Simulation summary

We ran PBEsol on GeSeO (P31) and found that its energy of mixing from GeO2 and GeSe2 in the P3121 structure is 72.56 meV/atom.